At the DFT-r2SCAN level, a Zn atom (neighbours O at 1.98, 2.00 and 2.01 Å; H at 1.65 Å; nearest metal Zn at 2.66 Å; 1.65 Å from the defect) at an O vacancy holding one H (charge +1; as H on metal; the missing O was bonded to 1 Ga and 3 Zn; nearest metals Zn at 1.8 Å, Zn at 1.9 Å, Zn at 2.6 Å, Ga at 3.0 Å and In at 3.4 Å) in InGaZnO4 in the amorphous phase (remark: such values missed their lab check; a learned potential made the glass) shows a C_Q(⁶⁷Zn) of -13.7 MHz and an electric field gradient asymmetry parameter of 0.39.